crystal, system, functional, remark, "segregation energy E_seg (zero: solute substituting in bulk RuAl, negative: bound) [eV]"
Al-substituting S at the [001] symmetric tilt Σ5 (310) grain boundary in CsCl-type RuAl, "Al-site substitution, d = 2.5 Å from the GB plane, GB area per solute 0.84 nm²", r²SCAN, not checked against measurements, -0.79